formula & space group & case & theory & lowest optical phonon at the zone centre (negative if imaginary) [cm⁻¹] \\
\hline
Ca2Cu2AsSb & P-6m2 & -2.4% biaxial strain in the (10-10) plane & DFT (r2SCAN) & 57.30 \\
Pb4Cd2S3Se3 & C2/m & +2.25% uniaxial strain along [010], other dimensions held & DFT (PBEsol) & -33.14 \\
Sr3PbSe4 & P4/mmm & +0.5% biaxial strain in the (001) plane & DFT (PBEsol) & 33.22 \\
tetragonal Rh$_2$BaP$_2$ & I4/mmm, tetragonal & - & HISS & 83.98 \\